Simulation summary

At the r²SCAN-L level, a neutral platinum-on-yttrium antisite in tetragonal Y2Pt3AlSi4 (P-4m2, No. 115) (vs. pure elements, 30 atoms/cell) (remark: doubtful: it includes the strain energy of another functional's geometry) shows an E_f of 3.11 eV.

According to HSE, the (100) surface of Fe3Co (P4/nmm) (5.6 Å film) (remark: doubtful: it includes the strain energy of another functional's geometry) has a γ_surf of 2.30 J m-2.

According to GGA-PBEsol, the (110) surface of tetragonal Pt8Ga (I4/mmm, No. 139) (11.7 Å thick film) has an electron work function of 5.60 eV.

At the GGA-PBEsol level, a neutral aluminum vacancy (4-fold site) in orthorhombic La2Pd4GaAl3 (C222, No. 21) (30-atom supercell) shows a N(E) within ~0.4 eV of EF of 0.682 states/eV per atom.

At the r²SCAN level, the (100) surface of tetragonal In3Ga2As2Sb3 (I-4m2, No. 119) (4.4 Å thick film) shows a mean nearest-neighbour (NN) spacing of 2.605 Å, a film thickness t from the outermost nuclear positions of 3.496 Å and a shortest interatomic contact of 2.390 Å.

According to GGA-PBEsol, the (100) surface of tetragonal SrMg2Sn2 (P4/nmm, No. 129) (9.5 Å thick film) has an electron work function of 3.53 eV.

At the r²SCAN level, the (100) surface of triclinic CuWO4 (P-1, No. 2) (9.3 Å thick film) (remark: not the ground state; doubtful: the run may have ended in a false, metastable or unconverged electronic or spin state) shows a max. atomic spin moment ms of 0.610 μB.

According to GGA-PBEsol, the (100) surface of orthorhombic Cr2CoC (Pnma, No. 62) (7.7 Å thick film) has a calculated VBM–CBM gap of 0.00 eV.